Calculated properties

Co6Zn3Si2Ge [Cmmm], +1% biaxial strain in the (001) plane | HSE12 | volume: 11.0 Å³ per atom
Sc2Ag2AlGa [Amm2] | DFT-r2SCAN | lattice constant a: 3.194 Å | lattice constant b: 4.490 Å | lattice constant c: 7.768 Å | density: 5.997 g/cm³ | mean distance to the nearest neighbour: 2.738 Å | mean distance from Ga to its 3 nearest neighbours: 2.591 Å
TaNbTe2 [P-62m] | DFT-r2SCAN | volume: 21.5 Å³ per atom
gamma′-TiCo3, (001) biaxial strain, ε = -0.75% | PBEsol+DMFT | theoretical band gap: 0.00 eV
CaAg2Si2 [I4/mmm] | DFT-r2SCAN | resistivity times mean free path, ρλ (along c): 11.74 10⁻¹⁶ Ω m²
Cs2HfBr2I4 [C2/m], at the lattice parameters of Tl2HfBr2I4 | DFT-HSE06 | theoretical band gap: 3.10 eV
VIr2Zn [P4/mmm] | DFT-r2SCAN | volume: 13.7 Å³ per atom
LiInSn2O6 [R3] | SevenNet-0+D3(BJ) (machine-learned potential) | formation energy: -1.81 eV per atom